Computed values

Formula & Functional & Remark & Result \\
\hline
amorphous Co67B33 & r2SCAN & a learned potential made the glass & volumetric mass density 7.944 g/cc; average CN 11.8; average bond length 2.325 Å; ΔE$_{f}$ -0.00981 eV/atom \\
amorphous Bi–W–Te–O (14.5 at.% Bi, 12.6 at.% W, 4.4 at.% Te and 68.5 at.% O) & r²SCAN with HSE06's shift & a learned potential made the glass & calculated band gap energy by the Tauc method 3.70 eV; refractive index at 633 nm 2.116 \\
amorphous Zr–W–O (20.1 at.% Zr, 9.9 at.% W and 70 at.% O) & r2SCAN & a learned potential made the glass & DC dielectric constant 18.2 \\
amorphous Hf50La39Si11 oxynitride with 47% N & r²SCAN with HSE06's shift & a learned potential made the glass & calculated band gap energy by the Tauc method 3.32 eV; refractive index at 633 nm 2.334 \\
amorphous Al78La12Sr10 oxide & r²SCAN with HSE06's shift & a learned potential made the glass & refractive index at 633 nm 1.725 \\
amorphous Si–Ca–Y–O–N (27.5 at.% Si, 6.5 at.% Ca, 4.2 at.% Y, 49.4 at.% O and 12.3 at.% N) & r²SCAN with HSE06's shift & a learned potential made the glass & calculated band gap energy by the Tauc method 5.44 eV; refractive index at 633 nm 1.716 \\
amorphous Y–Ta–Ti–O (20.9 at.% Y, 11.5 at.% Ta, 2.4 at.% Ti and 65.1 at.% O) & r2SCAN & a learned potential made the glass & DC dielectric constant 20.3 \\
amorphous FeBP (atomic ratio Fe:B:P = 83:7:10) & r2SCAN & a learned potential made the glass & volumetric mass density 7.232 g/cc; average CN 12.2; average bond length 2.538 Å; ΔE$_{f}$ -0.0142 eV/atom \\